Sc3GaAl2N6 (Cm); DFT (PBEsol); minimum distance from Sc to its nearest neighbors: 2.028 Å; longest Sc–X distance (X = first-shell neighbor): 2.162 Å